| Crystal | System | Method | Remark | Lattice relaxation energy in charge state -3, starting from the relaxed structure of charge state -2 [eV] | Huang-Rhys parameter for charge state -3, from the relaxed geometry of charge state -2 |
|---|---|---|---|---|---|
| monoclinic hafnium(IV) oxide | Mo replacing Hf (Mo_Hf), net spin moment: 2 μB for charge -2, 1 μB for charge -3 | hybrid DFT (HSE06) | one charge is never the lowest (negative U); from an extrapolated curve; such values missed their lab check | 1.22 | 40 |